crystal; system; functional; remark; activation energy from the adsorbed state [eV]; transition-state energy relative to the separated reactants [eV]
SiOCH model surface of methylated a-SiO2 (2.8 Si-CH3/nm², 1.4 OH/nm²); reaction O-H* + Mo(cht)(CO)3 → O-Mo(CO)3(cht·H)* (Mo(cht)(CO)3 = tricarbonyl(cycloheptatriene)molybdenum), surface cell area 1.45 nm²; ωB97M-V//r²SCAN+rVV10; "r2SCAN+rVV10 missed its lab check on barriers; a lower path may exist; a structure isn't fully relaxed; one patch of a glass that a learned potential made; the slab may have a lower form"; 1.13; 0.28